With r2SCAN+rVV10, we obtain for the reaction O-H* + SiH(NMe2)3 → O-Si(NMe2)3* + H2 (first ligand exchange) on α-cristobalite SiO₂(101) terminated by 4.9 non-geminal single silanol groups per nm² (1.63 nm² slab cell) a Si-O internuclear distance across the new bond in the optimized product structure of 1.64 Å.